Li$_{4}$Ni$_{3}$Fe$_{3}$Sn$_{2}$O$_{16}$ (Cm) | r2SCAN+U | magnetisation: 0.49 T
Sr$_{7}$GeN$_{6}$ (Pbcn) | DFT-r2SCAN | shear modulus: 42.1 GPa | Young's modulus: 105 GPa | Poisson ratio: 0.24 | density: 4.87 g/cm³ | hydrostatic bulk modulus: 67.1 GPa | universal anisotropy index: 0.13
Cu$_{4}$Au$_{2}$Al (I4/mmm) | DFT-r2SCAN | states at Fermi level with spin-orbit coupling: 0.29 per eV per atom
SbS (P-3m1) | r2SCAN+rVV10 | plasma frequency: 0.65 eV | rms Fermi velocity: 3.11 ×10⁵ m/s | resistivity times mean free path: 412 ×10⁻¹⁶ Ω m² | lowest plasma frequency: 0.09 eV | highest plasma frequency: 0.79 eV | resistivity times mean free path along best axis: 277 ×10⁻¹⁶ Ω m²
Na$_{4}$Np$_{3}$TiS$_{8}$ (R-3m) | DFT-r2SCAN | nearest neighbours (Ti–S): 2.62 Å | nearest neighbours (Np–S): 2.78 Å | nearest neighbours (Na–S): 2.88 Å
Li2CaSnBr6 (R3) | r2SCAN+rVV10 | nearest neighbours (Li–Br): 2.64 Å | nearest neighbours (Ca–Br): 2.89 Å | nearest neighbours (Sn–Br): 2.96 Å
In(TeO$_{3}$)Cl (P2$_{1}$/c) | r2SCAN+rVV10 shifted to the HSE06 gap | refractive index at long wavelengths: 2.02 | electronic permittivity: 4.07 | refractive index at 589 nm: 2.07 | birefringence at long wavelengths: 0.158 | birefringence at 589 nm: 0.171 | Abbe number: 28
Y$_{3}$NiZn$_{3}$Ge$_{2}$ (P-62m) | DFT-r2SCAN | permittivity at 633 nm (ε1): 9.2 | permittivity at 633 nm (ε2): 18
RbCa(CO3)2 (C2/c) | DFT-r2SCAN | volume: 14 Å³ per atom
Li$_{4}$RhIrO$_{6}$ (C2) | DFT-r2SCAN | energy above hull: 1 meV/atom | cohesive energy: 4.57 eV/atom | density: 6.46 g/cm³ | formation energy with spin-orbit coupling: -1.595 eV/atom | cohesive energy with spin-orbit coupling: 4.51 eV/atom
BiCr2IrO8 (Cmmm) | r2SCAN+U | log moment slope with log volume: 0.63 | hydrostatic bulk modulus: 208 GPa
La$_{2}$CuSi (Amm2) | DFT-r2SCAN | computed band gap: 0.0 eV
GaSbO$_{3}$ (R-3) | DFT-HSE06 | computed band gap: 4.0 eV
LiTaRuSi (F-43m) | r2SCAN shifted to the HSE06 gap | refractive index at long wavelengths: 4.20 | electronic permittivity: 17.7 | refractive index at 589 nm: 5.43 | onset of direct absorption at 1 per μm: 2.25 eV | computed onset above band gap: 1.12 eV | onset of direct absorption at 10 per μm: 2.27 eV
RuOCl$_{2}$ (Immm) | r2SCAN+rVV10 | field gradient Vzz (Ru): -9.00 ×10²¹ V/m² | field gradient's asymmetry (Ru): 0.18 | quadrupole coupling size (Ru): 100 MHz | highest NQR line (Ru): 29.8 MHz | field gradient Vzz (O): 3.01 ×10²¹ V/m² | field gradient's asymmetry (O): 0.04
Na$_{2}$In$_{2}$SeS$_{3}$ (C2) | r2SCAN+rVV10 | electron mass (at 2° from the normal to the bc plane): 0.28 m_e | electron mass (across that direction): 0.29 m_e
Ni$_{5}$Pt$_{6}$Al (C2/m) | r2SCAN + SOC | magnetic anisotropy constant: 0.85 MJ/m³ | magnetic anisotropy energy: 0.17 meV per magnetic atom | magnetic anisotropy field: 4.8 T | magnetic hardness parameter: 2.33 | bound on the energy product: 39 kJ/m³ | spin magnetisation: 0.44 T
Sc$_{3}$Ru$_{2}$Pt (P-3m1) | DFT-r2SCAN | bulk modulus: 157 GPa
Y$_{3}$AgIn$_{2}$ (P-3m1) | DFT-r2SCAN | states at the Fermi level per eV per atom of its element (Y 4d): 0.95 | states at the Fermi level per eV per atom of its element (Ag 4d): 0.089 | states at the Fermi level per eV per atom of its element (In 5s): 0.035 | states at the Fermi level per eV per atom of its element (In 5p): 0.24
Cs$_{4}$GeS$_{4}$ (P4$_{2}$/nmc) | r2SCAN+rVV10 | band centre from the valence band top (filled shells, S 3p): -1.10 eV
Ti$_{3}$VIr$_{6}$ (P2$_{1}$/m) | DFT-r2SCAN | sizes of spin moments (with spin-orbit coupling, V): 0.91 μB
SrCu$_{2}$Zn (R-3m) | DFT-r2SCAN | mean Bader charge (Sr): 1.34 e | mean Bader charge (Cu): -0.57 e | mean Bader charge (Zn): -0.20 e
trigonal Rb$_{2}$GeF$_{6}$ | DFT-r2SCAN | hole mass (in the ab plane): 18 m_e
BaRh$_{2}$In$_{9}$ (P6/mmm) | DFT-r2SCAN (remark: metallic, and in good metals electrons carry most of the heat) | bulk over shear modulus: 1.95 | longitudinal sound speed: 3.74 km/s | transverse sound speed: 2.06 km/s | mean sound speed: 2.30 km/s | Debye temperature: 235 K | minimum lattice thermal conductivity: 0.52 W/(m K)